| compound | functional | remark | thermodynamic threshold (T = 0 K) [eV] |
|---|---|---|---|
| the gas-phase dissociative ionization e⁻ + Sb(SH) → Sb + SH⁺ + 2 e⁻ | ωB97M-V//ωB97X-D3(BJ) | not checked against measurements | 12.78 |
| the gas-phase dissociative ionization e⁻ + CrO2(OH)2 → CrO(OH)2 + O⁺ + 2 e⁻ | PBE0-D3(BJ)//ωB97X-D3(BJ) | not checked against measurements; the double hybrid and the other functionals disagree | 17.83 |
| reaction TaCl(OH)(g) + e⁻ → Ta(OH)⁺(g) + Cl(g) + 2e⁻ | PBE0-D3(BJ)//ωB97X-D3(BJ) | not checked against measurements; a ground state's spin is unsure | 11.99 |
| the gas-phase dissociative ionization e⁻ + SiI(OMe)2 → SiI(OMe)⁺ + OCH3 + 2 e⁻ | ωB97M-V//ωB97X-D3(BJ) | not checked against measurements | 11.49 |